Within DFT-PBEsol, BaSrMgTeO6 (space group No. 216) (remark: doubtful) is found to have a harmonic mean of the directional hole effective masses of 1.121 mₑ.
MoSeTe (space group No. 160) was studied in DFT (LDA), where its harmonic mean of the directional hole effective masses equals 1.060 mₑ.